Pd₁₅AgSn₄ in #123 was studied in r2SCAN, where its magnetic moment equals 0.00 μB per atom.

Within r2SCAN+rVV10, CaCuSn₃ in #65 is found to have a magnetic moment of 0.00 μB per atom.

Within r2SCAN, Cd2ZnTe3 in Imm2 is found to have a magnetic moment of 0.00 μB per atom.

Ga₂Se₂S in #44 was studied in r2SCAN+rVV10, where its magnetic moment equals 0.00 μB per atom.

Ni₄Ta₂O₉ in #165 was studied in r2SCAN, where its magnetic moment equals 0.00 μB per atom.

Fe3Zn in Pm-3m was studied in r2SCAN, where its magnetic moment equals 1.95 μB per atom.

Within vdW-DF3-opt2, ZrTe₅ in #63 is found to have a magnetic moment of 0.00 μB per atom.

elpasolite Cs2NaYF6 in Fm-3m was studied in r2SCAN, where its magnetic moment equals 0.00 μB per atom.

Within r2SCAN, La4NiIr3 in Pmm2 is found to have a magnetic moment of 0.00 μB per atom.

KGeON in #29 was studied in r2SCAN, where its magnetic moment equals 0.00 μB per atom.

Ge₂Te₂Se in #36 was studied in r2SCAN+rVV10, where its magnetic moment equals 0.00 μB per atom.

Within r2SCAN, Tl₂Ca₃O₆ in #55 is found to have a magnetic moment of 0.00 μB per atom.

Within HSE06, Ba₂Cu₂HfSe₅ in #12 is found to have a magnetic moment of 0.00 μB per atom.

Y₁₈Cu₆GeSi₅S₄₂ in #146 was studied in r2SCANh, where its magnetic moment equals 0.00 μB per atom.

Bi₃InSe₆ in #160 was studied in HSE06+D3, where its magnetic moment equals 0.00 μB per atom.

Within r2SCAN, CaPb₇ in #225 is found to have a magnetic moment of 0.00 μB per atom.